crystal, system, functional, remark, nearest-neighbour distance from the molecule's Al to surface O [Å], h(Al) of the precursor above the uppermost heavy atom of the unperturbed layer [Å], net Bader charge of the adsorbed molecule [e]
amorphous SiO2 surface with an OH density of 4.1 nm⁻², "hydridodimethylaluminium adsorbed on a full inhibitor layer of (dimethylamino)trimethylsilane (bound by SiMe3(NMe2) + H* → SiC3H9* + C2H7N; 2.8 per nm²), less one molecule per cell,, slab cell with a surface area of 1.45 nm²", r2SCAN+rVV10, one patch of a glass that a learned potential made; the slab has a lower form, 2.00, -0.3, 0.02